With PBEsol, we obtain for a neutral Sc vacancy (site 1 of 5) in MgSc14Hf [P4/mmm] (32-atom cell) a DOS near E$_{F}$ (about ±0.4 eV) of 1.691 states/eV per atom.

Calculations on FeCoPd2AsP [I212121] with AM05 yield a DOS near E$_{F}$ (about ±0.4 eV) of 0.743 states/eV per atom.

With r2SCAN+rVV10, we obtain for Ir$_{2}$PdZr [P4/mmm] a DOS near E$_{F}$ (about ±0.4 eV) of 0.648 states/eV per atom.

Calculations on Pd$_{2}$RuSc$_{4}$Zn [C2/m] with HISS yield a DOS near E$_{F}$ (about ±0.4 eV) of 0.412 states/eV per atom.

Calculations on In$_{2}$PTi$_{2}$ [R$\bar{3}$m] with r2SCAN yield a DOS near E$_{F}$ (about ±0.4 eV) of 0.648 states/eV per atom.

Calculations on neutral H at an interstitial site in In$_{2}$La$_{2}$OSc$_{2}$ [I4/mmm] (cell size N$_{atoms}$ = 35) with HISS yield a DOS near E$_{F}$ (about ±0.4 eV) of 0.258 states/eV per atom.

Calculations on a Ru dopant on a Ta site in ditantalum silicide (Ta$_{2}$Si) [I4/mcm] (site fraction 1/16) with r2SCAN yield a DOS near E$_{F}$ (about ±0.4 eV) of 0.547 states/eV per atom.

Calculations on Po$_{3}$TeY$_{4}$ [Pm$\bar{3}$m] with r2SCAN+SOC yield a DOS near E$_{F}$ (about ±0.4 eV) of 0.608 states/eV per atom.